DFT results

When the Cd<sub>Ga</sub>–H<sub>i</sub> complex in GaP (gallium phosphide) (charge -1, spin 1/2, about C3v symmetry, nucleus: Cd with 4 P at 2.50 to 2.68 Å, part of the defect, 4.18 Å from the atom with the most spin) is calculated with HSE06 (remark: this charge is never the stable one; the isotropic part lacks core polarization), the ¹¹¹Cd isotropic hyperfine coupling constant is -1228 MHz and the axial hyperfine parameter b of ¹¹¹Cd (defined by A∥ = a + 2b) is -56.6 MHz.